| Crystal | Space group | System | Method | Result |
|---|---|---|---|---|
| In4As3Sb | R3m, rhombohedral | (0001) in-plane biaxial strain of -1.5% | PBEsol0 | computed band gap 0.23 eV |
| MgTaCu2 intermetallic | P4/mmm, tetragonal | - | DFT-r2SCAN | energy of formation 0.05 eV per atom |